Compound; Space group; Method; Density [g/cm³]; Energy above competing phases [meV/atom]; Cohesive energy [eV/atom]; lab value
YNbO4; P2/c; r²SCAN; 5.57; -109; 7.11; YNbO4 (β-fergusonite, C2/c): density 5.57 g/cm³ (calculated from cell)